[DFT (r2SCAN)] Zr5Te6 (space group P-3m1), Br substituting for Te (site 3 of 3), 1 in 18: unit cell dimension a = 11.77 angstrom, unit-cell edge length c = 7.177 angstrom, mean dopant–neighbour distance over the 5 closest atoms = 2.952 angstrom, relative change in volume per atom = -0.567 %